Simulation summary

| formula | case | theory | remark | mean electronic dielectric constant |
|---|---|---|---|---|
| tetragonal P42/nmc Hf0.75Zr0.25O2 with Sr substituting 6.25% of the cation sites and charge-compensating vacancies on 3.12% of the O sites | fully relaxed, single Hf23Zr7Sr2O62 SQS | r2SCAN meta-GGA | not checked against measurements; the tetragonal cell is distorted, and is tetragonal only on average | 4.68 |
| tetragonal P42/nmc ZrO2 with Ge substituting 6.25% of the cations | in-plane lattice fixed to the polar phase's (001) plane at 0% biaxial strain, most stable orientation of this phase, one Zr30Ge2O64 special quasirandom structure | DFT (PBEsol) | not checked against measurements | 5.45 |
| polar orthorhombic (Pca21) ZrO2 with Ga on 6.25% of the cation sites and F on 3.12% of the anion sites | stress-free, one quasi-random Zr30Ga2O62F2 cell | r²SCAN+rVV10 | not checked against measurements | 4.93 |
| monoclinic HfO2 of space group P21/c doped with Al at a 3.12% cation-site fraction and F at a 1.56% anion-site fraction | fully relaxed, single Hf31AlO63F SQS | DFT-LDA | not checked against measurements | 4.90 |
| Pca21-phase HfO2 doped with 6.25% La and 6.25% Sc (cation-site basis) and containing 3.12% compensating O vacancies (O-site basis) | fully relaxed, single Hf28La2Sc2O62 SQS | DFT (PBEsol) | not checked against measurements | 5.10 |
| ZrO2:Si (Pca2₁, Si on 6.25% of cation sites) | (111)-oriented film at -2% biaxial strain, single Zr30Si2O64 special quasirandom structure | r2SCAN meta-GGA | not checked against measurements; the polar phase is strongly distorted | 4.89 |
| calcium and niobium co-doped HfO2, monoclinic P21/c polymorph, 3.12% and 6.25% of cation sites respectively | fully relaxed, single Hf29Nb2CaO64 SQS | DFT (PBEsol) | not checked against measurements | 5.06 |
| tetragonal (P42/nmc) ZrO2 with Sc on 6.25% of the cation sites and compensating vacancies on 1.56% of the O sites | clamped to the polar phase's (001) plane at -3% biaxial strain, in its own lowest orientation, one quasi-random Zr30Sc2O63 cell | DFT (PBEsol) | not checked against measurements | 5.54 |
| polar orthorhombic (Pca21) HfO2 with In on 12.5% of the cation sites and compensating vacancies on 3.12% of the O sites | stress-free, one quasi-random Hf28In4O62 cell | r²SCAN+rVV10 | not checked against measurements | 4.65 |
| tetragonal (P42/nmc) ZrO2 with Mg on 3.12% of the cation sites and compensating vacancies on 1.56% of the O sites | clamped to the polar phase's (001) plane at -2% biaxial strain, in its own lowest orientation, one quasi-random Zr31MgO63 cell | DFT (PBEsol) | not checked against measurements | 5.52 |
| monoclinic (P21/c) Hf0.5Zr0.5O2 with Ce on 9.38% of the cation sites | stress-free, one quasi-random Zr15Hf14Ce3O64 cell | DFT (PBEsol) | not checked against measurements | 5.35 |
| cation-codoped polar orthorhombic Hf0.5Zr0.5O2 containing Gd (12.5% of cation sites) and Nb (12.5% of cation sites) | fully relaxed, single Hf12Zr12Gd4Nb4O64 SQS | DFT (PBEsol) | not checked against measurements | 5.48 |
| (La,Ce):ZrO2, tetragonal P42/nmc, 12.5% La plus 6.25% Ce cation-site substitution with compensating vacancies on 3.12% of O sites | fully relaxed, single Zr26La4Ce2O62 SQS | HSE06 hybrid DFT | not checked against measurements; the tetragonal cell is distorted, and is tetragonal only on average | 4.66 |
| cation-codoped polar orthorhombic HfO2 containing Lu (6.25% of cation sites) and Ta (6.25% of cation sites) | fully relaxed, single Hf28Lu2Ta2O64 SQS | HSE06 hybrid DFT | not checked against measurements | 4.44 |
| tetragonal P42/nmc Hf0.5Zr0.5O2 with La substituting 6.25% of the cation sites and charge-compensating vacancies on 1.56% of the O sites | in-plane lattice fixed to the polar phase's (111) plane at -3% biaxial strain, most stable orientation of this phase, one Hf15Zr15La2O63 special quasirandom structure | r2SCAN meta-GGA | not checked against measurements; the tetragonal cell is distorted, and is tetragonal only on average | 4.66 |
| tetragonal (P42/nmc) HfO2 with Ta on 12.5% of the cation sites and N on 6.25% of the anion sites | stress-free, one quasi-random Hf28Ta4O60N4 cell | HSE06 hybrid DFT | not checked against measurements; the tetragonal cell is distorted, and is tetragonal only on average | 4.64 |
| polar orthorhombic (Pca21) HfO2 with La on 6.25% of the cation sites and compensating vacancies on 1.56% of the O sites | stress-free, one quasi-random Hf30La2O63 cell | HSE06 hybrid DFT | not checked against measurements | 4.39 |
| t-HfO2 (P42/nmc) | ε_xx = ε_yy = 0% referred to the polar phase's (111) plane, this phase's own lowest-energy orientation | r²SCAN+rVV10 | not checked against measurements | 4.76 |
| (Gd,Sc):HfO2, tetragonal P42/nmc, 6.25% Gd plus 6.25% Sc cation-site substitution with compensating vacancies on 3.12% of O sites | fully relaxed, single Hf28Gd2Sc2O62 SQS | DFT (PBEsol) | not checked against measurements; the tetragonal cell is distorted, and is tetragonal only on average | 5.07 |
| dual cation-doped m-ZrO2 (P21/c) with Al on 6.25% and Ga on 6.25% of cation sites and charge-compensating vacancies on 3.12% of O sites | fully relaxed, single Zr28Al2Ga2O62 SQS | DFT (PBEsol) | not checked against measurements | 5.09 |
| polar orthorhombic (Pca21) HfO2 with Ce on 12.5% of the cation sites | stress-free, one quasi-random Hf28Ce4O64 cell | DFT-LDA | not checked against measurements | 5.52 |
| tetragonal (P42/nmc) Hf0.5Zr0.5O2 doped with Si on 3.12% of the cation sites, plus uncompensated vacancies on 1.56% of the O sites | fully relaxed, single Zr16Hf15SiO63 SQS | r2SCAN meta-GGA | not checked against measurements | 5.04 |
| polar orthorhombic (Pca21) ZrO2 with Ge on 12.5% of the cation sites, with the dopants clustered on neighbouring sites | stress-free, Zr28Ge4O64 cell | HSE06 hybrid DFT | not checked against measurements | 4.59 |
| monoclinic (P21/c) Hf0.5Zr0.5O2 with Lu on 12.5% of the cation sites and Ta on 12.5% of the cation sites | stress-free, one quasi-random Hf12Zr12Lu4Ta4O64 cell | r²SCAN+rVV10 | not checked against measurements | 4.78 |
| Hf0.25Zr0.75O2 with the monoclinic P21/c structure, Gd acceptors on 12.5% of the cation sublattice, O-site vacancies (3.12%) providing charge compensation | fully relaxed, single Zr21Hf7Gd4O62 SQS | HSE06 hybrid DFT | not checked against measurements | 4.34 |
| dual cation-doped m-Hf0.5Zr0.5O2 (P21/c) with Y on 12.5% and Ce on 6.25% of cation sites and charge-compensating vacancies on 3.12% of O sites | fully relaxed, single Hf13Zr13Y4Ce2O62 SQS | r²SCAN+rVV10 | not checked against measurements; the monoclinic phase is strongly distorted | 4.69 |
| tetragonal (P42/nmc) Hf0.5Zr0.5O2 co-doped with 12.5 at.% In and 12.5 at.% Nb (cation basis) | fully relaxed, single Hf12Zr12In4Nb4O64 SQS | HSE06 hybrid DFT | not checked against measurements; the tetragonal cell is distorted, and is tetragonal only on average; the cell is held, and may deform if free | 4.62 |
| monoclinic HfO2 of space group P21/c doped with V at a 6.25% cation-site fraction and N at a 3.12% anion-site fraction | fully relaxed, single Hf30V2O62N2 SQS | DFT (PBEsol) | not checked against measurements | 5.20 |
| tetragonal (P42/nmc) HfO2 co-doped with 3.12 at.% Lu and 3.12 at.% Ta (cation basis) | fully relaxed, single Hf30LuTaO64 SQS | HSE06 hybrid DFT | not checked against measurements; the tetragonal cell is distorted, and is tetragonal only on average; the cell is held, and may deform if free | 4.43 |
| tetragonal P42/nmc ZrO2 with Ga substituting 6.25% of the cation sites and charge-compensating vacancies on 1.56% of the O sites | in-plane lattice fixed to the polar phase's (001) plane at -3% biaxial strain, most stable orientation of this phase, one Zr30Ga2O63 special quasirandom structure | r²SCAN+rVV10 | not checked against measurements | 5.01 |
| non-centrosymmetric orthorhombic ZrO2 (Pca2_1) with a cation-site Al fraction of 12.5%, a compensating O-site vacancy fraction of 3.12% and the dopants filling neighbouring cation sheets one at a time perpendicular to the a direction | unstrained Zr28Al4O62 supercell | r²SCAN+rVV10 | not checked against measurements; the polar phase is strongly distorted | 4.81 |
| monoclinic (P21/c) HfO2 with Lu on 12.5% of the cation sites and Ta on 12.5% of the cation sites | stress-free, one quasi-random Hf24Lu4Ta4O64 cell | r²SCAN+rVV10 | not checked against measurements | 4.66 |